Calculated properties

TaVSn [Imma] / optPBE-vdW / density of states within about 0.2 eV of the Fermi energy 0.795 states/eV per atom
PdF2-type MgF2, at p = 4 GPa / DD-r2SCANH / theoretical minimum vertical band gap 13.54 eV [measured: MgF2 (P42/mnm) at ambient pressure: optical gap = 11.8 eV (single crystal)]
Rb2TlInTe2 [#6] / PBEsol+D3(BJ) / electron effective mass m* 0.57 m₀
LaScNi2Sn2 [#164], sheared by +1.5% between the [11-20] and [0001] axes / MACE-MPA-0 (machine-learned potential) (remark: without LO-TO splitting) / highest Γ-point phonon frequency 219 cm-1
WTi5C3N3 [#99] / hybrid DFT (HSE06) / volume 10 A^3/atom
LaY2Tl3S3TeSe2 [#8] / rev-vdW-DF2 / direction-averaged hole mass mh (harmonic mean) 0.353 m₀ / La3Tl3S3TeSe2–Y3Tl3S3TeSe2 mixing energy (Cm endmembers as reference) 7.063 meV atom⁻¹
Rb2Li2PbO4 [#12] / DFT (r2SCAN) / εs 11
NiSiO3 [R-3], -1.5% uniaxial strain along [0001] / hybrid DFT (HSE06) / mean ε_trans 0.304 %
Cs2NaInH6 [Fm-3m], at 1.5 GPa / PBEsol+D3(BJ)-ATM / wavenumber of the lowest-lying optical phonon at the Brillouin zone centre (negative if imaginary) 86.83 cm-1 / mean high-frequency relative permittivity 4.368 / static refractive index n(0) averaged over directions 2.090 / linear birefringence (e-ray index minus o-ray index) 0.000
PtPd [#59] / DFT (r2SCAN) / electron-phonon coupling strength λ 0.423 / electronic mean free path ℓ at 300 K 6.049 nm
Cu2IrGa [#123] / r2SCAN+SOC / theoretical E_gap 0.0 eV
zinc-blende CoN, [110] axis strained uniaxially by -4.5% / PET-OMAD-S (machine-learned potential) / volume 9 A^3/atom